Relaxed structures from a DFT study of Co substituting for Si at the coincidence interface of C54 TiSi2(001) with Ti-terminated TiN(111)

They can include metastable forms and reference structures, such as a clean host or a free molecule. Learned potentials proposed many of the starting structures, and made any amorphous part.

A periodic cell (CoN57Si83Ti118, net moment 3.9 μB), relaxed in r2SCAN with the first 59 atoms held:
259
Lattice="11.873 4.1324 0 2.3153 12.3972 0 -0.4881 -0.3071 22.7451" pbc="T T T"
N 1.489 0.721 18.71
N 5.993 2.881 18.668
N 3.136 3.07 18.7
N 7.623 5.269 18.695
N 4.684 5.479 18.718
N 9.222 7.666 18.739
N 3.45 8.088 18.72
N 10.833 10.036 18.676
N 7.937 10.29 18.726
N 2.166 10.709 18.737
N 12.441 12.46 18.709
N 9.554 12.662 18.678
N 6.671 12.865 18.701
N 11.152 15.067 18.676
N 10.489 5.062 18.759
N 1.853 5.725 18.753
N 12.097 7.457 18.769
N 6.315 7.886 18.763
N 5.061 10.464 18.775
Ti 6.109 4.567 19.762
Ti 10.93 11.698 19.77
Ti 0.026 -0.016 19.913
Ti 4.564 2.109 19.883
Ti 1.655 2.391 19.912
Ti 8.968 4.285 19.94
Ti 7.717 6.919 19.888
Ti 4.81 7.104 19.927
Ti 12.232 9.164 19.925
Ti 9.324 9.356 19.869
Ti 3.497 9.743 19.923
Ti 8.077 11.992 19.931
Ti 5.141 12.143 19.874
Ti 12.467 14.15 19.894
Ti 9.672 14.332 19.906
Ti 3.227 4.673 19.955
Ti 10.572 6.721 20.025
Ti 1.941 7.447 19.95
Ti 6.492 9.552 20.028
Si 1.203 1.204 22.134
Si 3.486 2.709 22.093
Si 8.522 5.519 22.101
Si 6.182 6.657 22.086
Si 1.659 9.376 22.079
Si 10.833 9.557 22.088
Si 8.543 10.79 22.101
Si 3.856 11.013 22.117
Si 8.488 13.602 22.071
Si 10.798 15.091 22.109
Si 3.765 5.577 22.229
Si 1.316 6.602 22.236
Ti 6.071 3.892 22.257
Ti 1.279 3.96 22.319
Ti 10.782 3.991 22.339
Ti 3.899 8.213 22.34
Ti 8.494 8.15 22.325
Ti 6.212 12.269 22.303
Ti 10.915 12.4 22.256
Si 10.831 6.714 22.496
Si 6.184 9.599 22.482
Ti 5.409 2.256 1.53
Ti 12.548 14.661 1.537
Si 3.069 3.674 1.63
Si 7.848 3.658 1.6
Si 5.354 5 1.609
Ti 7.79 6.385 1.621
Si 3.022 9.108 1.634
Ti 10.171 10.524 1.599
Si 3.055 11.9 1.625
Si 12.599 11.922 1.604
Si 5.338 13.271 1.591
Si 10.103 13.268 1.583
Ti 0.7 2.232 1.714
Si 10.118 5.032 1.683
Ti 3.039 6.388 1.682
Si 5.468 7.771 1.714
Si 10.164 7.78 1.722
Si 7.794 9.119 1.716
Si 12.488 9.13 1.676
Ti 5.381 10.539 1.698
Si 7.835 11.873 1.654
Si 5.454 3.636 3.746
Si 10.177 11.94 3.739
Si 7.694 13.28 3.733
Si 12.453 13.29 3.742
Si 0.616 0.84 3.805
Ti 3.031 2.259 3.752
Si 10.205 3.643 3.77
Si 0.683 3.659 3.789
Si 2.996 4.998 3.792
Si 7.733 4.977 3.791
Ti 5.402 6.361 3.804
Ti 10.145 6.386 3.826
Si 3.051 7.783 3.795
Si 7.8 7.761 3.818
Si 5.36 9.126 3.808
Si 10.109 9.161 3.785
Ti 3.004 10.523 3.777
Ti 7.764 10.533 3.805
Ti 12.517 10.55 3.771
Si 5.416 11.946 3.788
Ti 10.109 14.659 3.756
Si 4.279 1.616 5.881
Si 1.8 2.916 5.888
Si 6.56 2.95 5.927
Ti 4.212 4.324 5.917
Ti 8.984 4.328 5.947
Si 1.849 5.728 5.895
Si 11.396 5.725 5.942
Si 4.163 7.072 5.911
Ti 6.564 8.446 5.936
Ti 1.812 8.488 5.898
Ti 11.32 8.466 5.882
Si 8.967 9.836 5.914
Si 4.22 9.874 5.919
Si 6.52 11.205 5.908
Si 11.28 11.237 5.878
Ti 4.181 12.601 5.912
Ti 8.935 12.609 5.862
Si 11.347 14.009 5.914
Si 13.645 15.347 5.924
Si 6.636 5.702 5.961
Si 8.905 7.049 5.956
Ti 1.833 4.308 7.992
Si 1.749 7.09 8.005
Si 11.239 7.121 8.018
Ti 4.18 8.462 8.028
Si 6.562 9.874 8.045
Si 11.27 9.876 7.963
Si 8.897 11.22 7.978
Ti 6.495 12.631 8
Si 8.976 13.963 8.009
Si 1.832 1.551 8.096
Si 4.162 2.947 8.082
Ti 11.343 4.35 8.102
Si 4.214 5.735 8.061
Si 9.013 5.717 8.117
Si 6.502 7.068 8.108
Ti 8.907 8.47 8.098
Si 1.857 9.846 8.063
Si 4.066 11.227 8.06
Ti 11.284 12.596 8.072
Si 11.252 15.321 8.117
Ti 6.567 4.329 8.164
Si 12.43 9.189 9.931
Si 7.726 11.927 9.977
Ti 5.524 2.28 10.113
Ti 0.539 2.43 10.123
Ti 2.878 6.34 10.104
Ti 10.116 10.54 10.111
Ti 7.734 6.287 10.197
Si 5.395 7.927 10.205
Ti 5.307 10.578 10.154
Ti 12.665 14.831 10.172
Si 2.916 3.576 10.305
Si 7.85 3.584 10.332
Si 10.07 7.909 10.344
Si 2.962 8.969 10.252
Si 7.784 9.138 10.344
Co 3.46 12.364 10.259
Si 10.084 13.139 10.35
Si 10.285 5.048 10.387
Si 5.122 5.157 10.366
Si 12.452 12.019 10.352
Si 5.554 13.408 10.384
Ti 12.18 9.091 12.399
Ti 8.118 11.948 12.429
Ti -0.039 -0.003 12.479
Ti 1.669 2.359 12.532
Ti 9.014 4.329 12.524
Ti 6.202 4.51 12.546
Ti 3.297 4.779 12.523
Ti 10.597 6.677 12.499
Ti 4.858 7.067 12.497
Ti 1.979 7.407 12.517
Ti 6.435 9.498 12.507
Ti 3.591 9.808 12.532
Ti 9.703 14.38 12.503
Ti 4.467 2.149 12.555
Ti 7.744 6.956 12.643
Ti 9.336 9.31 12.571
Ti 10.947 11.741 12.555
Ti 5.181 12.138 12.584
Ti 12.569 14.083 12.626
N 2.994 1.41 13.745
N 0.126 1.64 13.711
N 4.633 3.821 13.71
N 1.736 4.048 13.659
N 9.12 5.994 13.749
N 6.234 6.198 13.734
N 3.345 6.433 13.72
N 10.731 8.37 13.704
N 4.951 8.79 13.701
N 2.105 9.04 13.723
N 12.348 10.765 13.669
N 9.45 10.991 13.709
N 6.591 11.198 13.681
N 3.669 11.448 13.718
N 11.058 13.395 13.738
N 8.19 13.602 13.694
N 12.695 15.777 13.747
N 7.524 3.598 13.758
N 7.833 8.618 13.762
Ti 1.491 0.693 14.947
Ti 5.991 2.875 14.926
Ti 3.11 3.089 14.942
Ti 4.735 5.481 14.941
Ti 1.841 5.692 14.905
Ti 12.111 7.452 14.915
Ti 3.461 8.093 14.943
Ti 10.851 10.051 14.914
Ti 7.942 10.277 14.937
Ti 5.076 10.475 14.938
Ti 12.464 12.439 14.948
Ti 9.567 12.661 14.921
Ti 6.686 12.865 14.927
Ti 10.489 5.051 14.951
Ti 7.614 5.27 14.962
Ti 9.233 7.673 14.969
Ti 6.333 7.882 14.963
Ti 2.21 10.702 14.956
Ti 11.184 15.05 14.958
N -0.004 -0.016 16.235
N 4.488 2.144 16.201
N 1.608 2.375 16.219
N 9.001 4.335 16.225
N 6.103 4.545 16.209
N 3.217 4.764 16.208
N 10.617 6.718 16.225
N 7.729 6.941 16.236
N 4.834 7.155 16.227
N 1.962 7.367 16.213
N 12.221 9.108 16.207
N 9.338 9.325 16.22
N 6.451 9.54 16.235
N 3.578 9.759 16.233
N 10.947 11.714 16.201
N 8.06 11.935 16.208
N 5.189 12.148 16.22
N 12.573 14.115 16.223
N 9.681 14.324 16.205
Ti 2.985 1.426 17.489
Ti 0.117 1.657 17.523
Ti 7.496 3.607 17.467
Ti 4.594 3.824 17.472
Ti 1.725 4.045 17.51
Ti 9.112 5.998 17.52
Ti 6.209 6.223 17.486
Ti 3.336 6.424 17.505
Ti 10.728 8.378 17.506
Ti 7.821 8.6 17.524
Ti 4.953 8.829 17.532
Ti 2.06 9.041 17.5
Ti 12.339 10.773 17.473
Ti 9.441 10.98 17.464
Ti 6.563 11.202 17.514
Ti 3.685 11.434 17.5
Ti 11.065 13.392 17.471
Ti 8.187 13.603 17.473
Ti 12.688 15.787 17.512

A periodic cell (CoN57Si83Ti118, net moment 5.4 μB), relaxed in r2SCAN with the first 59 atoms held:
259
Lattice="11.873 4.1324 0 2.3153 12.3972 0 -0.4881 -0.3071 22.7451" pbc="T T T"
N 1.489 0.721 18.71
N 5.993 2.881 18.668
N 3.136 3.07 18.7
N 7.623 5.269 18.695
N 4.684 5.479 18.718
N 9.222 7.666 18.739
N 3.45 8.088 18.72
N 10.833 10.036 18.676
N 7.937 10.29 18.726
N 2.166 10.709 18.737
N 12.441 12.46 18.709
N 9.554 12.662 18.678
N 6.671 12.865 18.701
N 11.152 15.067 18.676
N 10.489 5.062 18.759
N 1.853 5.725 18.753
N 12.097 7.457 18.769
N 6.315 7.886 18.763
N 5.061 10.464 18.775
Ti 6.109 4.567 19.762
Ti 10.93 11.698 19.77
Ti 0.026 -0.016 19.913
Ti 4.564 2.109 19.883
Ti 1.655 2.391 19.912
Ti 8.968 4.285 19.94
Ti 7.717 6.919 19.888
Ti 4.81 7.104 19.927
Ti 12.232 9.164 19.925
Ti 9.324 9.356 19.869
Ti 3.497 9.743 19.923
Ti 8.077 11.992 19.931
Ti 5.141 12.143 19.874
Ti 12.467 14.15 19.894
Ti 9.672 14.332 19.906
Ti 3.227 4.673 19.955
Ti 10.572 6.721 20.025
Ti 1.941 7.447 19.95
Ti 6.492 9.552 20.028
Si 1.203 1.204 22.134
Si 3.486 2.709 22.093
Si 8.522 5.519 22.101
Si 6.182 6.657 22.086
Si 1.659 9.376 22.079
Si 10.833 9.557 22.088
Si 8.543 10.79 22.101
Si 3.856 11.013 22.117
Si 8.488 13.602 22.071
Si 10.798 15.091 22.109
Si 3.765 5.577 22.229
Si 1.316 6.602 22.236
Ti 6.071 3.892 22.257
Ti 1.279 3.96 22.319
Ti 10.782 3.991 22.339
Ti 3.899 8.213 22.34
Ti 8.494 8.15 22.325
Ti 6.212 12.269 22.303
Ti 10.915 12.4 22.256
Si 10.831 6.714 22.496
Si 6.184 9.599 22.482
Ti 5.42 2.252 1.53
Ti 12.556 14.653 1.544
Si 3.081 3.666 1.622
Si 7.86 3.652 1.597
Si 5.369 4.998 1.611
Ti 7.805 6.382 1.623
Si 3.034 9.105 1.642
Ti 10.184 10.52 1.598
Si 3.065 11.891 1.627
Si 12.612 11.919 1.6
Si 5.35 13.262 1.593
Si 10.113 13.256 1.593
Ti 0.71 2.218 1.711
Si 10.127 5.02 1.693
Ti 3.051 6.385 1.68
Si 5.482 7.768 1.709
Si 10.175 7.771 1.721
Si 7.804 9.119 1.719
Si 12.5 9.121 1.672
Ti 5.392 10.535 1.703
Si 7.846 11.865 1.653
Ti 3.07 2.25 3.746
Si 5.491 3.63 3.742
Si 7.736 13.275 3.728
Si 0.65 0.826 3.825
Si 0.737 3.642 3.767
Si 10.249 3.632 3.786
Si 3.045 4.986 3.779
Si 7.774 4.971 3.792
Ti 5.438 6.359 3.804
Ti 10.192 6.373 3.835
Si 3.083 7.779 3.799
Si 7.848 7.756 3.82
Si 5.407 9.123 3.815
Si 10.16 9.155 3.78
Ti 3.036 10.516 3.792
Ti 7.826 10.525 3.818
Ti 12.558 10.537 3.76
Si 5.443 11.938 3.795
Si 10.24 11.922 3.754
Si 12.5 13.274 3.761
Ti 10.15 14.651 3.756
Ti 11.402 8.441 5.843
Si 4.319 1.607 5.868
Si 1.843 2.885 5.885
Si 6.604 2.946 5.924
Ti 4.253 4.32 5.912
Si 1.923 5.72 5.872
Si 4.191 7.067 5.919
Ti 6.625 8.437 5.939
Ti 1.856 8.468 5.931
Si 4.267 9.847 5.914
Si 6.563 11.197 5.893
Si 11.373 11.204 5.92
Ti 4.222 12.581 5.941
Ti 8.971 12.605 5.854
Si 11.392 13.996 5.91
Ti 9.022 4.323 5.95
Si 6.676 5.688 5.955
Si 11.437 5.713 5.984
Si 8.952 7.03 5.96
Si 9.082 9.811 5.95
Si 13.677 15.331 5.974
Co 11.02 9.815 7.836
Ti 1.916 4.266 7.974
Si 1.375 6.826 7.992
Ti 4.25 8.466 8.028
Si 6.673 9.888 8.015
Si 9.036 11.219 7.975
Ti 6.568 12.611 7.972
Si 9.013 13.956 8.004
Si 1.927 1.567 8.1
Si 4.223 2.924 8.053
Si 4.217 5.745 8.063
Si 9.056 5.7 8.121
Si 6.512 7.029 8.094
Si 11.299 7.259 8.074
Ti 8.906 8.41 8.136
Si 1.919 9.802 8.125
Si 4.182 11.168 8.072
Ti 11.328 12.645 8.089
Si 11.28 15.33 8.108
Ti 6.575 4.325 8.161
Ti 11.418 4.32 8.176
Si 12.229 9.113 9.716
Si 7.824 11.929 9.934
Ti 0.561 2.278 10.128
Ti 5.55 2.284 10.101
Ti 2.763 6.216 10.078
Ti 5.489 10.567 10.123
Ti 7.752 6.29 10.19
Si 5.539 7.956 10.215
Ti 10.132 10.547 10.166
Ti 12.564 14.756 10.197
Si 2.932 3.482 10.336
Si 7.837 3.609 10.336
Si 3.046 8.845 10.258
Si 10.112 13.155 10.345
Si 5.588 13.314 10.303
Si 10.191 5.04 10.378
Si 5.086 5.171 10.357
Si 10.084 7.889 10.382
Si 7.827 9.174 10.373
Si 3.3 11.852 10.35
Si 12.449 12.001 10.37
Ti 12.168 9.124 12.331
Ti 8.087 11.94 12.416
Ti 4.442 2.147 12.527
Ti 8.987 4.334 12.54
Ti 6.186 4.516 12.536
Ti 3.282 4.786 12.51
Ti 10.59 6.674 12.512
Ti 4.836 7.089 12.475
Ti 1.975 7.42 12.504
Ti 6.424 9.504 12.527
Ti 3.555 9.856 12.495
Ti 5.135 12.137 12.531
Ti 9.688 14.384 12.499
Ti -0.088 0.023 12.564
Ti 1.644 2.382 12.565
Ti 7.73 6.965 12.642
Ti 9.334 9.312 12.585
Ti 10.939 11.748 12.565
Ti 12.553 14.098 12.649
N 1.721 4.066 13.649
N 2.983 1.412 13.729
N 0.116 1.664 13.738
N 4.62 3.82 13.697
N 6.218 6.208 13.72
N 3.334 6.441 13.71
N 10.736 8.379 13.698
N 4.931 8.806 13.685
N 2.096 9.051 13.724
N 12.344 10.771 13.665
N 9.436 11.001 13.707
N 6.564 11.207 13.675
N 3.653 11.462 13.742
N 11.043 13.402 13.746
N 8.173 13.602 13.681
N 7.506 3.601 13.759
N 9.104 6.004 13.759
N 7.824 8.621 13.769
N 12.666 15.783 13.77
Ti 5.977 2.878 14.917
Ti 3.106 3.095 14.939
Ti 4.728 5.488 14.93
Ti 1.833 5.698 14.895
Ti 12.1 7.462 14.921
Ti 3.452 8.104 14.936
Ti 10.845 10.057 14.909
Ti 7.935 10.281 14.938
Ti 5.061 10.485 14.93
Ti 12.454 12.439 14.949
Ti 9.553 12.666 14.919
Ti 6.672 12.871 14.911
Ti 1.488 0.708 14.953
Ti 10.478 5.063 14.969
Ti 7.598 5.275 14.961
Ti 9.223 7.681 14.971
Ti 6.322 7.886 14.962
Ti 2.194 10.707 14.967
Ti 11.171 15.057 14.968
N -0.011 -0.01 16.241
N 4.481 2.146 16.197
N 1.603 2.382 16.222
N 8.99 4.341 16.231
N 6.093 4.547 16.206
N 3.211 4.769 16.203
N 10.61 6.727 16.232
N 7.721 6.946 16.234
N 4.827 7.158 16.222
N 1.958 7.371 16.21
N 12.218 9.117 16.206
N 9.331 9.331 16.219
N 6.442 9.545 16.23
N 3.573 9.762 16.231
N 10.94 11.718 16.2
N 8.051 11.939 16.206
N 5.184 12.151 16.217
N 12.566 14.118 16.228
N 9.669 14.327 16.206
Ti 2.983 1.428 17.488
Ti 0.115 1.661 17.528
Ti 7.489 3.608 17.467
Ti 4.59 3.826 17.468
Ti 1.724 4.047 17.51
Ti 9.107 6 17.521
Ti 6.205 6.225 17.484
Ti 3.334 6.425 17.5
Ti 10.726 8.382 17.505
Ti 7.817 8.602 17.525
Ti 4.95 8.829 17.532
Ti 2.058 9.043 17.5
Ti 12.337 10.776 17.472
Ti 9.438 10.982 17.464
Ti 6.561 11.204 17.511
Ti 3.683 11.435 17.499
Ti 11.061 13.392 17.472
Ti 8.183 13.603 17.471
Ti 12.684 15.789 17.52

A slab (CoN57Si83Ti118, net moment 9.8 μB), relaxed in r2SCAN with the first 59 atoms held:
259
Lattice="11.873 4.1324 0 2.3153 12.3972 0 0 0 33.44" pbc="T T F"
N 5.993 2.881 12.629
N 10.833 10.036 12.637
N 9.554 12.662 12.638
N 11.152 15.067 12.637
N 1.489 0.721 12.671
N 3.136 3.07 12.661
N 10.489 5.062 12.72
N 7.623 5.269 12.656
N 4.684 5.479 12.679
N 1.853 5.725 12.714
N 12.097 7.457 12.729
N 9.222 7.666 12.7
N 6.315 7.886 12.724
N 3.45 8.088 12.681
N 7.937 10.29 12.687
N 5.061 10.464 12.736
N 2.166 10.709 12.698
N 12.441 12.46 12.67
N 6.671 12.865 12.661
Ti 6.109 4.567 13.722
Ti 10.93 11.698 13.731
Ti 4.564 2.109 13.843
Ti 7.717 6.919 13.849
Ti 9.324 9.356 13.83
Ti 5.141 12.143 13.834
Ti 1.655 2.391 13.873
Ti 8.968 4.285 13.901
Ti 3.227 4.673 13.916
Ti 4.81 7.104 13.888
Ti 1.941 7.447 13.91
Ti 12.232 9.164 13.885
Ti 3.497 9.743 13.884
Ti 8.077 11.992 13.892
Ti 2.341 12.381 13.874
Ti 12.467 14.15 13.855
Ti 9.672 14.332 13.866
Ti 10.572 6.721 13.986
Ti 6.492 9.552 13.988
Si 6.182 6.657 16.047
Si 10.833 9.557 16.049
Si 13.532 13.508 16.039
Si 8.488 13.602 16.032
Si 1.203 1.204 16.094
Si 3.486 2.709 16.054
Si 8.522 5.519 16.061
Si 8.543 10.79 16.062
Si 3.856 11.013 16.078
Si 10.798 15.091 16.07
Ti 6.071 3.892 16.218
Si 3.765 5.577 16.19
Si 1.316 6.602 16.196
Ti 10.915 12.4 16.217
Ti 1.279 3.96 16.28
Ti 10.782 3.991 16.3
Ti 3.899 8.213 16.301
Ti 8.494 8.15 16.286
Ti 6.212 12.269 16.264
Si 6.184 9.599 16.443
Si 10.831 6.714 16.457
Ti 4.488 2.155 6.504
Ti 1.608 2.373 6.51
Ti 8.991 4.333 6.506
Ti 6.106 4.551 6.503
Ti 3.222 4.767 6.507
Ti 10.603 6.722 6.513
Ti 7.722 6.941 6.51
Ti 4.84 7.161 6.512
Ti 1.958 7.377 6.51
Ti 12.215 9.114 6.511
Ti 9.335 9.328 6.511
Ti 6.455 9.549 6.514
Ti 3.575 9.77 6.515
Ti 10.95 11.723 6.502
Ti 8.069 11.939 6.505
Ti 5.189 12.158 6.512
Ti 2.312 12.38 6.511
Ti 12.569 14.12 6.505
Ti 9.687 14.336 6.499
N 2.988 1.429 7.669
N 7.487 3.607 7.662
N 4.602 3.824 7.662
N 1.723 4.041 7.671
N 11.983 5.781 7.675
N 9.105 5.998 7.674
N 6.219 6.217 7.67
N 3.337 6.436 7.67
N 10.717 8.386 7.674
N 7.835 8.604 7.674
N 4.955 8.823 7.676
N 2.077 9.044 7.672
N 12.332 10.782 7.669
N 9.449 10.995 7.666
N 6.569 11.213 7.671
N 3.691 11.435 7.677
N 11.066 13.393 7.661
N 8.183 13.608 7.662
N 12.685 15.787 7.67
Ti 1.488 0.704 8.904
Ti 5.984 2.88 8.884
Ti 3.102 3.097 8.897
Ti 10.485 5.057 8.91
Ti 7.602 5.276 8.893
Ti 4.717 5.49 8.892
Ti 1.841 5.707 8.904
Ti 12.099 7.447 8.909
Ti 9.216 7.665 8.908
Ti 6.334 7.882 8.91
Ti 3.455 8.1 8.91
Ti 10.832 10.054 8.895
Ti 7.947 10.27 8.903
Ti 5.069 10.488 8.909
Ti 2.19 10.711 8.903
Ti 12.447 12.45 8.89
Ti 9.564 12.664 8.885
Ti 6.682 12.879 8.895
Ti 11.183 15.062 8.893
N 4.486 2.15 10.164
N 1.604 2.374 10.187
N 8.989 4.336 10.173
N 6.1 4.553 10.16
N 3.214 4.766 10.177
N 10.604 6.72 10.19
N 7.723 6.94 10.186
N 4.831 7.161 10.185
N 1.955 7.378 10.178
N 12.216 9.111 10.184
N 9.33 9.321 10.183
N 6.448 9.542 10.194
N 3.571 9.765 10.191
N 10.947 11.72 10.165
N 8.058 11.936 10.171
N 5.184 12.152 10.183
N 12.565 14.125 10.172
N 9.678 14.332 10.156
N 14.18 16.515 10.19
Ti 7.493 3.609 11.426
Ti 4.593 3.826 11.432
Ti 6.208 6.224 11.443
Ti 12.336 10.777 11.444
Ti 9.438 10.984 11.431
Ti 11.062 13.397 11.428
Ti 8.186 13.605 11.437
Ti 2.983 1.428 11.451
Ti 1.724 4.044 11.482
Ti 11.985 5.787 11.489
Ti 9.107 5.997 11.475
Ti 3.337 6.426 11.472
Ti 10.723 8.378 11.472
Ti 7.82 8.6 11.484
Ti 4.952 8.828 11.498
Ti 2.057 9.044 11.458
Ti 6.563 11.204 11.478
Ti 3.681 11.435 11.461
Ti 12.684 15.79 11.473
Ti 4.928 1.938 18.237
Ti 12.069 14.344 18.24
Si 7.366 3.34 18.3
Si 2.589 3.352 18.337
Si 4.871 4.683 18.312
Ti 7.311 6.072 18.323
Si 2.54 8.798 18.336
Ti 9.694 10.209 18.315
Si 2.579 11.589 18.325
Si 12.121 11.605 18.308
Si 9.619 12.95 18.297
Si 4.853 12.958 18.307
Si 9.637 4.719 18.386
Ti 2.559 6.073 18.383
Ti 12.089 6.052 18.421
Si 4.994 7.458 18.406
Si 9.684 7.47 18.43
Si 7.314 8.813 18.422
Si 12.011 8.813 18.393
Ti 4.902 10.23 18.409
Si 7.359 11.561 18.362
Si 4.997 3.318 20.442
Si 11.997 12.966 20.446
Si 0.163 0.519 20.511
Ti 2.581 1.938 20.48
Si 2.536 4.678 20.486
Si 7.275 4.659 20.483
Ti 4.942 6.049 20.497
Ti 9.688 6.065 20.53
Si 7.343 7.448 20.512
Si 2.585 7.47 20.482
Si 12.09 7.472 20.505
Si 4.903 8.812 20.507
Si 9.653 8.838 20.509
Ti 2.547 10.207 20.479
Ti 7.302 10.22 20.515
Ti 12.053 10.232 20.486
Si 4.961 11.633 20.508
Si 9.723 11.624 20.467
Si 7.232 12.957 20.451
Ti 9.653 14.338 20.461
Si 12.064 15.717 20.463
Si 1.358 2.597 22.592
Si 6.103 2.613 22.611
Ti 3.755 3.991 22.601
Ti 8.52 3.987 22.619
Si 1.401 5.402 22.583
Si 6.168 5.383 22.636
Si 10.924 5.383 22.637
Si 3.717 6.769 22.587
Si 8.473 6.759 22.639
Ti 6.12 8.138 22.627
Ti 10.879 8.143 22.622
Si 3.759 9.545 22.602
Si 8.502 9.519 22.625
Si 10.827 10.892 22.632
Ti 3.714 12.269 22.628
Ti 8.472 12.29 22.593
Ti 13.232 12.285 22.595
Si 10.887 13.648 22.611
Si 6.137 13.658 22.64
Si 13.181 15.011 22.613
Si 6.091 10.915 22.652
Si 1.421 1.259 24.75
Ti 1.361 3.996 24.696
Si 3.728 5.427 24.697
Si 8.52 5.413 24.731
Si 1.314 6.763 24.728
Ti 3.749 8.14 24.72
Si 6.074 9.532 24.703
Si 8.59 10.884 24.675
Si 13.262 13.634 24.743
Si 3.719 2.638 24.765
Ti 6.13 3.998 24.807
Ti 10.904 4.001 24.792
Si 6.069 6.763 24.789
Si 10.819 6.751 24.758
Ti 8.484 8.155 24.801
Si 10.922 9.515 24.769
Si 3.772 10.878 24.751
Ti 10.827 12.277 24.833
Si 8.544 13.694 24.772
Si 10.823 14.971 24.78
Ti 6.176 12.274 24.875
Co 7.304 10.279 26.367
Si 9.52 4.725 26.835
Si 4.746 4.859 26.81
Si 2.545 8.804 26.85
Si 12.19 11.614 26.849
Si 8.326 12.281 26.8
Ti 4.986 2.184 26.91
Si 7.521 3.112 26.917
Si 2.531 3.377 26.883
Ti 7.226 5.926 26.869
Ti 12.034 6.033 26.859
Ti 2.522 6.109 26.863
Si 9.713 7.345 26.941
Si 4.941 7.435 26.924
Si 12.113 8.757 26.887
Ti 4.974 10.133 26.903
Ti 9.749 10.088 26.913
Si 2.692 11.491 26.861
Si 4.743 12.999 26.883
Ti 12.18 14.41 26.888
Si 7.568 8.367 27.366
